Calculations on the aqueous Si(OH)F2-GeH3 + OH⁻ reaction (Si–Ge cleavage, SiGe cluster model) (3 additional explicit water molecules, 1 M etchant, associative mechanism) with ωB97M-V/SMD//B3LYP-D4 (remark: this method missed its lab check) yield a Gibbs free energy change from the separated reactants to the product complex at 25 °C of -149.4 kJ mol⁻¹. Calculations on Si<sub>2</sub>Cl<sub>6</sub>* → SiCl<sub>2</sub>SiCl<sub>3</sub>* + Cl* on I-precovered, Si-terminated TaSi<sub>2</sub>(10-12) (5.2 I/nm²) (slab cell with a surface area of 1.53 nm²) with rev-vdW-DF2 (remark: this method missed its lab check on clean surfaces' barriers; the saddle has no imaginary mode on a rigid slab) yield a reaction barrier measured from the adsorbed reactant of 1.40 eV and a TS energy vs. gas-phase reactant of 0.82 eV. With HSE06//r²SCAN+rVV10, we obtain for the reaction 1/2 F2(g) → F(surface) on 4H-SiC(11-20), clean before adsorbing 11.2 F nm⁻² (periodic surface cell, 1.07 nm² in area) (remark: r2SCAN+rVV10 missed its lab check on metals; a rebuilt layer, which a real surface needn't reach) an average reaction energy from zero to this coverage of -4.44 eV and an incremental reaction energy, averaged from 7.5 per nm² up to this coverage of -4.33 eV. With PBEsol on rescaled r²SCAN geometries, we obtain for ditungsten nitride (space group I4_1/amd, No. 141) (remark: not checked against measurements) a bulk ballistic conductance per unit area along [100] at 300 K of 0.917 ×10¹⁵ S/m².